{"formula": "NiCoCr₄S₈", "sg": "#216", "xc": "DFT (r2SCAN)", "formation enthalpy [eV/atom]": -0.9}
{"formula": "ScBr", "sg": "R-3m", "xc": "DFT (r2SCAN)", "crystallographic density D_x [g cm⁻³]": 3.87, "decomposition energy (negative if stable) [meV per atom]": 36, "crystal binding energy relative to isolated atoms [eV/atom]": 4.00, "density of states at the Fermi energy [per eV per atom]": 0.57}